the gas-phase dissociative ionization e⁻ + GeH(GeH3) → GeH + GeH3⁺ + 2 e⁻ | ωB97M-V//ωB97X-D3(BJ) (remark: not checked against measurements) | thermochemical reaction threshold ΔE(0 K) 10.17 eV
InCl(NC4H8)⁺ (weakly bound adduct) + Cl + 2e⁻ channel in electron-impact ionization of gas-phase InCl2(NC4H8), ligand: pyrrolidino | r²SCAN-D4//ωB97X-D3(BJ) (remark: not checked against measurements) | thermochemical reaction threshold ΔE(0 K) 8.66 eV